First-principles data

## uranium iron boride UFe3B2 (space group P6/mmm)
HSE06 results
density of states within about 0.4 eV of the Fermi level: 0.239 states/eV per atom

## Ag4Zn3 intermetallic (space group Cmmm), neutral Ag vacancy (15-fold site), 28-atom supercell
OFR2 results
density of states within about 0.4 eV of the Fermi level: 0.321 states/eV per atom

## Pd3Te4 (space group Fd-3m), S substituting for Te, 12.5% S
r2SCAN+SOC results
density of states within about 0.4 eV of the Fermi level: 0.535 states/eV per atom

## scandium copper germanide ScCuGe (space group P-62m), In on the Ge site (next to 6 Cu and 3 Sc), with 5.56% indium
HISS results
density of states within about 0.4 eV of the Fermi level: 0.133 states/eV per atom